First-principles data

| crystal | symmetry | method | net spin moment [μB/atom] |
|---|---|---|---|
| VO2 | Pnma | WC | 0.33 |
| Ti2MnF9 | P-3m1 | HSE06 | 0.50 |